Simulation summary

DFT-r2SCAN gives an O atom (bonded to 2 In, 1 Ga and 1 Zn; 3.43 Å from the defect) at an O vacancy holding two H (charge 0; as two H on metals; the missing O was bonded to 1 In, 1 Ga and 1 Zn; nearest metals Zn at 2.1 Å, In at 2.1 Å, Zn at 2.7 Å, Ga at 3.0 Å and Ga at 3.1 Å) in amorphous InGaZnO4 (cooled at 3 K/ps) (remark: such values missed their lab check; a learned potential made the glass) an oxygen-17 quadrupolar coupling C_Q of 2.18 MHz and a quadrupolar asymmetry parameter η_Q of 0.60.
transition-state theory on r²SCAN+rVV10 gives the reaction O-H* + HfCp2Me2 → O-Hf(C5H5)2Me* + CH4 (HfCp2Me2 = bis(cyclopentadienyl)dimethylhafnium) at a full inhibitor layer of bis(dimethylamino)dimethylsilane (bound by SiMe2(NMe2)2 + H* → SiC4H12N* + C2H7N; 2.1 per nm²), less one molecule per cell, on amorphous SiO2 with 4.1 OH per nm² (1.45 nm² cell, gas at 10 Pa) (remark: not checked against measurements; one patch of a glass that a learned potential made; the reference layer relaxed to a lower form; the slab has a lower form; with estimated vibrations) an Arrhenius activation energy of the reaction from the adsorbed state at 250 °C of 0.77 eV, a log10 of the attempt frequency for reaction from the adsorbed state in s⁻¹ at 250 °C of 12.3, a log10 of the forward rate constant from the adsorbed state (s⁻¹) at 250 °C of 4.9, a log10(k_rev/s⁻¹) at 250 °C of -9.6, a log10 of the pre-exponential factor for product desorption in s⁻¹ at 250 °C of 12.6 and a log10 k_des (k_des in s⁻¹) for the gaseous product at 250 °C of 12.7.